Computed values

crystal, space group, functional, result
SrAuAl3, "I4mm, #107", r2SCAN, distance between the nearest gold and aluminum atoms 2.58 Å; distance between the nearest strontium and aluminum atoms 3.31 Å
BaSr2Al2Sn2, "Immm, #71", r2SCAN, smallest aluminum–aluminum separation d_min 2.57 Å; distance between the nearest aluminum and tin atoms 2.75 Å; distance between the nearest strontium and aluminum atoms 3.49 Å; distance between the nearest barium and aluminum atoms 3.66 Å